DFT results

The (01-12) surface of CuAu3TeSe [R3m] was studied in r2SCAN+rVV10 (remark: perhaps lowered by a distortion), where its γ$_{surf}$ equals 0.11 J/m2.
Within MS2, NaCl-type scandium arsenide is found to have a magnetic moment per atom of 0.00 Bohr magnetons per atom.
The (0001) surface of Na6Cd2O2(O2)3 [P3m1] was studied in r2SCAN+rVV10 (remark: may be polar), where its γ$_{surf}$ equals 0.64 J/m2.
orthorhombic Hf2 O5 Zn1 [Pnma] was studied in PET-MAD, harmonic, on a structure that the potential relaxed and DFT didn't, where its MLIP-predicted lowest ω$_{opt}$(Γ) (< 0 if imaginary) equals 14 cm^-1, its MLIP highest zone-center phonon frequency without the non-analytical correction equals 735 cm^-1, its lowest cell-doubling zone-boundary phonon frequency (MLIP, imaginary modes shown as negative) equals 17 cm^-1, its largest imaginary phonon frequency from a machine-learning potential (given as negative, 0 if none) equals 0 cm^-1, its maximum phonon frequency (machine-learning potential) equals 737 cm^-1 and its average phonon frequency from a machine-learning interatomic potential equals 352 cm^-1.
Within DFT-r2SCAN, Ba3B19O7 [C2] is found to have a magnetic moment per atom of 0.00 Bohr magnetons per atom.
orthorhombic Ru5 Ta3 [Pbam] was studied in DFT-r2SCAN, where its formation energy per atom equals -0.40 eV atom⁻¹.
Within DFT-r2SCAN, triclinic Nb1 Sn2 Ti1 [P1] is found to have a magnetic moment per atom of 0.00 Bohr magnetons per atom.
trigonal Cd3 Cu7 Ni5 Sc3 [P3m1] was studied in DFT-r2SCAN, where its crystal density equals 8.09 g/cm3, its energy relative to competing phases equals 4 meV/atom, its E$_{coh}$ per atom equals 3.93 eV atom⁻¹ and its density of states at the Fermi energy equals 0.61 per eV per atom.
monoclinic Au1 Sb3 Ti2 Zn1 [C2] was studied in r2SCAN+rVV10 (remark: the magnetic order is undecided), where its max. atomic moment equals 0.45 Bohr magnetons, its magnetisation μ$_{0M}$ equals 0.02 T, its magnitude of the spin polarisation P at the Fermi energy equals 13 % and its FM stabilisation energy against the most favourable competing order equals 1 meV per magnetic atom.
trigonal Fe3 O12 Sc5 [P31m] was studied in DFT-r2SCAN, where its crystal density equals 4.30 g/cm3, its energy relative to competing phases equals 51 meV/atom and its E$_{coh}$ per atom equals 6.40 eV atom⁻¹.
triclinic N2 Nb5 [P$\bar{1}$] was studied in DFT-r2SCAN, where its crystal density equals 8.21 g/cm3, its energy relative to competing phases equals 22 meV/atom, its E$_{coh}$ per atom equals 6.84 eV atom⁻¹ and its density of states at the Fermi energy equals 0.46 per eV per atom.
Within r2SCAN, harmonic, BiAlO3 [P212121] is found to have a r2SCAN wavenumber of the lowest Γ-point optical phonon (negative when imaginary) of 69 cm^-1, a max. phonon frequency at q = 0 (r2SCAN, without NAC) of 822 cm^-1, a lowest cell-doubling phonon frequency (r2SCAN, negative if imaginary) of 33 cm^-1, a frequency of the most unstable phonon mode from r2SCAN (negative, or 0 if all modes are stable) of 0 cm^-1, a highest phonon frequency calculated with r2SCAN of 876 cm^-1 and an avg. phonon freq. (DFT, r2SCAN) of 374 cm^-1.
Within DFT-r2SCAN, cubic Al1 Nb6 Ni1 (321) [Pm$\bar{3}$] is found to have a γ$_{surf}$ of 2.31 J/m2.
Within DFT-r2SCAN, orthorhombic B1 Ir2 Sn1 [Pmmn] is found to have a bulk modulus B$_{0}$ of 218 GPa.
tetragonal C2 Co1 Nb2 [I4/mmm] was studied in DFT-r2SCAN (remark: the magnetic order is undecided), where its magnetic moment per atom equals 0.00 Bohr magnetons per atom.
In experiments on MgF2 (P42/mnm), the band gap is 12.0 eV. cubic magnesium fluoride [Pn$\bar{3}$m] was studied in DFT-HSE06, where its calculated direct band gap equals 8.63 eV.